We ran r²SCAN on hexagonal Al3AgZr3Si2 (P-62m, #189) and found that its ΔEf is -0.55 eV per atom.

When cubic Al2CuPd (Fm-3m, #225) is calculated with vdW-DF2, the ΔEf is -0.47 eV per atom.

When hexagonal Cu3MgB (P63/mmc, #194) is calculated with GGA-PBEsol, the ΔEf is 0.07 eV per atom.

We ran HSE on tetragonal ordered Cs0.5Rb0.5CdBi (P4mm, #99) and found that its ΔEf is -0.40 eV per atom.

We ran r²SCAN+D3(BJ) on monoclinic SnV2TiS8 (P2/m, #10) and found that its ΔEf is -1.02 eV per atom.

When In2TeS (Pmn21) is calculated with r²SCAN (remark: doubtful: it relaxed to a cell whose proportions differ from the given one's by over 8%), the ΔEf is -0.52 eV per atom.

We ran GGA-PBEsol on K2SiGeH6 (Pm) and found that its ΔEf is -0.15 eV per atom.

When tetragonal SnHgAgCuS4 (I-4, #82) is calculated with PET-MAD-S 1.6 (machine-learned potential), the ΔEf is -0.37 eV per atom.